rhombohedral As2 Cd1 Mg1 O8 Sr1 in No. 146
functional: r²SCAN+D3(BJ)
formation energy from the elements: -2.1 eV atom⁻¹

tetragonal Al1 Na1 Te2 in No. 122
functional: PET-MAD-S 1.6 (machine-learned potential)
c44: 13.25 GPa
ν_H: 0.350
longitudinal acoustic velocity (polycrystalline average): 3.027 km/s
polycrystalline shear wave velocity: 1.456 km/s
θ_D from elastic constants: 150.8 K